rev-vdW-DF2 predicts that Mo(CH2CHCH2)Cp(CO)2 adsorbed on Mo(110) precovered with 2.9 CH2CHCH2 per nm² (A = 1.75 nm²) (remark: this method missed its lab check on clean surfaces; the layer rearranges into a higher form than its reference, and a lower one may exist; an adsorbed state may be short-lived; it may split as it lands; the search may have missed a lower arrangement of the layer) has a shift in adsorption energy vs. the clean surface (positive if weaker) of 2.77 eV.
RPBE//rev-vdW-DF2 gives Ru(C6H6)(chd) adsorbed on Ru(0001) precovered with 7.5 NH per nm² (1.59 nm² cell, chd: 1,3-cyclohexadiene) (remark: the same calculation in rev-vdW-DF2 missed its lab check on clean surfaces; it binds differently on the clean surface) a shift in adsorption energy vs. the clean surface (positive if weaker) of 0.12 eV.
r2SCAN+rVV10//rev-vdW-DF2 gives PF3(ads) on CO-precovered Ir(111) with a CO areal density of 5.6 × 10^14 cm⁻² (A = 1.61 nm²) (remark: the same calculation in rev-vdW-DF2 missed its lab check on clean surfaces; the clean surface's cell may differ in width) a shift in adsorption energy vs. the clean surface (positive if weaker) of 0.13 eV.
RPBE//rev-vdW-DF2 predicts that N2* on O-precovered Rh(111), 9.9 O nm⁻² (A = 1.01 nm²) (remark: the same calculation in rev-vdW-DF2 missed its lab check on clean surfaces; the search may have missed a lower arrangement of the layer; it binds differently on the clean surface) has a shift in adsorption energy vs. the clean surface (positive if weaker) of 0.27 eV.
r2SCAN+rVV10//rev-vdW-DF2 gives Al(CH3CH(CH2)CH3)3 adsorbed on Al/Ni-terminated NiAl(110) precovered with 12.2 Al per nm² (A = 1.64 nm²) (remark: the same calculation in rev-vdW-DF2 missed its lab check on clean surfaces; an adsorbed state may be short-lived) a shift in adsorption energy vs. the clean surface (positive if weaker) of 0.12 eV.
rev-vdW-DF2 predicts that Ru(tmm)(CO)3 adsorbed on Al-terminated RuAl(100) precovered with 14.9 Al per nm² (1.61 nm² cell, tmm: trimethylenemethane) (remark: this method missed its lab check on clean surfaces; the surface itself rearranges; an adsorbed state may be short-lived; the layer is metastable; it binds differently on the clean surface) has a shift in adsorption energy vs. the clean surface (positive if weaker) of -0.14 eV.
r2SCAN+rVV10//rev-vdW-DF2 gives CO adsorbed on Co/Si-terminated CoSi(100) precovered with 3.8 CO per nm² (A = 1.56 nm²) (remark: the same calculation in rev-vdW-DF2 missed its lab check on clean surfaces; the slab's lower magnetic state isn't used; the clean surface's cell may differ in width) a shift in adsorption energy vs. the clean surface (positive if weaker) of 0.01 eV.
RPBE//rev-vdW-DF2 gives MoF6 adsorbed on Si-terminated tetragonal MoSi2(112) precovered with 16.9 Si per nm² (1.24 nm² cell) (remark: the same calculation in rev-vdW-DF2 missed its lab check on clean surfaces; the layer rearranges into a lower form than its reference; a ligand has nearly left the adsorbed molecule; the layer has a lower arrangement that the search missed) a shift in adsorption energy vs. the clean surface (positive if weaker) of 0.12 eV.
optB88-vdW//rev-vdW-DF2 gives atomic Cu adsorbed on Al-terminated θ-CuAl2(001) precovered with 10.9 Al per nm² (A = 1.46 nm²) (remark: the same calculation in rev-vdW-DF2 missed its lab check on clean surfaces; the surface itself rearranges) a shift in adsorption energy vs. the clean surface (positive if weaker) of -0.72 eV.
rev-vdW-DF2 gives H2* on Al/Sc-terminated Al3Sc(111) precovered with 13.8 N*/nm² (A = 1.16 nm²) (remark: this method missed its lab check on clean surfaces; the surface itself rearranges; the layer rearranges into a lower form than its reference; the layer is metastable; it binds differently on the clean surface) a shift in adsorption energy vs. the clean surface (positive if weaker) of 0.20 eV.
r2SCAN+rVV10//rev-vdW-DF2 gives adsorbed SiH2Cl2 on a NiSi(111) surface terminated by nickel and silicon and already carrying 1.9 acetylacetonate ligands per square nanometer (1.54 nm² cell, acac: acetylacetonate) (remark: the same calculation in rev-vdW-DF2 missed its lab check on clean surfaces; the clean surface's cell may differ in width; it binds differently on the clean surface) a shift in adsorption energy vs. the clean surface (positive if weaker) of -0.23 eV.
optB88-vdW//rev-vdW-DF2 gives atomic N adsorbed on Si-terminated CoSi2(111) precovered with 5.4 SiCl per nm² (1.12 nm² cell) (remark: the same calculation in rev-vdW-DF2 missed its lab check on clean surfaces; the surface itself rearranges) a shift in adsorption energy vs. the clean surface (positive if weaker) of 0.36 eV.